Simulation summary

According to RPBE-D3//r2SCAN+rVV10, (3-aminopropyl)triethoxysilane adsorbed on β-Si3N4(0001) with 6.0 NH2 and 6.0 NH per nm² (intact molecule, surface coverage 0.67 nm^-2) (remark: not checked against measurements) has an adsorption energy (negative if bound) of -1.05 eV. At the rev-vdW-DF2 level, the band of the antisymmetric C-H stretch of CH3 bonded to C (2 modes per cell) at the reacting site after the step Si-H* + Hf(NEtMe)4 → Si-NEtMe* + HfH(NEtMe)3 on H-terminated Si(100)-(2×1) (one H per dimer atom) (1.2 nm² surface cell) (remark: the product may have lower forms) shows a harmonic wavenumber (intensity-weighted mean) of 3012 cm-1. According to optB88-vdW//rev-vdW-DF2, the CHCH(CH)O* + O* → CHCH(C)O* + OH* step on the (211) surface of Ir (remark: the same calculation in rev-vdW-DF2 missed its lab check) has an activation barrier from the separately adsorbed reactants of 1.74 eV. At the PBEsol + transition-state theory with r2SCAN vibrations level, paired Lu and Si vacancies in lutetium monosilicide (LuSi) [Cmcm] (remark: the same calculation in r2SCAN missed its lab check on diffusion in compounds; a lower path may exist) shows a log10 of the defect's own diffusion coefficient in cm²/s at 300 °C (along b) of -18.5. According to DD-PBE0 on HSE06 geometries, an interstitial F atom (F$_\text{i}$) in IGZO (InGaZnO$_4$) [P2/m] (Ga and Zn ordered in rows, charge 0, spin 1/2, about Cs symmetry, nucleus: Ga with 4 O at 1.81 to 1.86 Å, 1.81 Å from the atom with the most spin) has a quadrupole coupling eQVzz/h of ⁶⁹Ga of 17.5 MHz and a net spin on the atom (in its Voronoi cell) of -0.009 electrons. At the r²SCAN level, monoclinic (P21/c) Hf0.5Zr0.5O2 with Se on 3.12% of the anion sites (fully relaxed Hf$_{16}$Zr$_{16}$O$_{62}$Se$_2$ supercell, one special quasi-random structure) shows a mean static permittivity (at fixed strain) of 20.7, a lowest principal static permittivity (at fixed strain) of 16.8, a middle principal static permittivity (at fixed strain) of 22.1 and a highest principal static permittivity (at fixed strain) of 23.2. At the RPBE//r2SCAN+rVV10 level, the etch step *HfF4 + *O + HF(g) + H2O(g) → *HfF4-F + *O-H + H2O(g) (HF splitting its H-F bond over HfF4 and O, with H2O as the proton's relay) on F-covered amorphous HfO$_2$ (6.7 F atoms/nm²) (initial bond lengths at one Hf site: Hf–O 1.96, 2.03, 2.03 Å, Hf–F 2.16, 2.18, 2.25, 2.43 Å, cell area 1.19 nm²) (remark: not checked against measurements; one patch of a glass that a learned potential made; one site of one small amorphous model; the surface is metastable, as it has a lower form) shows a co-adsorption energy of both molecules before reaction (negative if bound) of -0.63 eV. At the PBEsol level, interstitial H in a stack of amorphous HfO2 between TiN(111) electrodes with 5.2 more O per nm² (0.9 Å from the electrode's outer plane at interface 1, 8.6×10¹³ per cm²) (remark: one site in one model; includes a wider rearrangement of the stack; the oxide holds a little charge at the Fermi level; only its sign was checked against measurements) shows a shift of the electron barrier (positive if the effective work function rises) of 0.18 eV. According to DD-PBE0 on HSE06 geometries, F on C's site next to interstitial O in 4H-SiC [P63mc] (4H polytype, charge 0, spin 1/2, on the quasi-cubic site of C, about Cs symmetry, nucleus: O with 2 Si at 1.64 to 1.65 Å, part of the defect, 2.79 Å from the atom with the most spin) (remark: probably depends on the cell's size) has an isotropic ¹⁷O hyperfine coupling a of -48.6 MHz, an axial ¹⁷O hyperfine coupling b (A∥ = a + 2b) of -1.54 MHz, a quadrupole coupling eQVzz/h of ¹⁷O of -5.96 MHz and a net spin on the atom (in its Voronoi cell) of 0.021 electrons. At the r2SCAN+rVV10 level, N,N-dimethylaniline adsorbed on bare Ru(0001) (1.01 nm² cell) shows a change in the cell's dipole moment on adsorption (positive if its positive end points outward) of 0.96 e Å, a change in work function on adsorption of -1.75 eV, a zero-point correction to the adsorption energy of -0.05 eV and a harmonic entropy of adsorption (250 °C, 1 bar) of -228 J/(mol K). At the PBEsol+SOC + Landauer transport level, the [1$\bar{1}$00]-tilt symmetric grain boundary on (22$\bar{4}$3) in hcp-Re (remark: the same calculation in r2SCAN missed its lab check) shows a specific resistance of 1.17 fΩ m², a mean electron reflection probability of 53.1 % and a Landauer conductance per area of 0.4542 ×10¹⁵ S/m². At the r2SCAN ΔSCF level, a W atom (bonded to 2 O at 2.04 to 2.25 Å and 7 W at 2.60 to 3.19 Å; in the electrode's outer plane) in a stack of W(110)/a-SiO$_2$/W(110) stack with 1.8 extra O atoms per nm² (remark: atoms' shifts narrowly missed their lab check; one small model of the interface; the stack has a lower, rebuilt form) shows a core-level W 4f7/2 binding energy (from the Fermi level, calibrated to one measured line) of 31.17 eV and a core-level W 4f binding-energy shift (relative to the mean line inside the electrode) of 0.07 eV. At the RPBE level, an interstitial B atom (B$_\text{i}$) in aluminum (Al) [Fm$\bar{3}$m] (in the most stable geometry along its diffusion pathway) (remark: the same calculation in PBEsol missed its lab check) shows a relaxation volume of 10.6 Å³. At the DD-PBE0 on HSE06 geometries level, a vacancy–P defect pair (VSi–PSi) in α-quartz silica [P3$_2$21] (charge 0, spin 1/2, about C1 symmetry, nucleus: P with 4 O at 1.45 to 1.58 Å, part of the defect, 3.87 Å from the atom with the most spin) (remark: the isotropic part lacks core polarization) shows an isotropic ³¹P hyperfine coupling a of -0.09 MHz and an axial ³¹P hyperfine coupling b (A∥ = a + 2b) of 0.55 MHz. At the HSE06-D3(BJ)//r2SCAN+rVV10 level, amorphous-state GaF$_3$ (1.39 nm² supercell) (remark: one site of one small amorphous model) shows a highest occupied level of the slab (relative to vacuum) of -10.86 eV and a lowest unoccupied level of the slab (relative to vacuum) of -5.03 eV. According to r²SCAN, an O vacancy (charge +1; the missing O was bonded to 1 In and 2 Ga; nearest metals Ga at 1.7 Å, Ga at 1.9 Å, In at 2.6 Å, Ga at 3.1 Å and Zn at 3.4 Å) in amorphous mixed oxide of indium, gallium and zinc in the atomic proportions 2:1:2 (remark: not checked against measurements; a learned potential made the glass; this form is never the stable one in HSE06) has a standard deviation of the whole ESR pattern from In, Ga and H hyperfine splittings of 55.6 mT, a standard deviation of the whole ESR pattern from In, Ga and H hyperfine splittings (without the nucleus that adds most) of 34.2 mT and a participation ratio of the spin (as a share of a cell of about 160 atoms) of 0.056.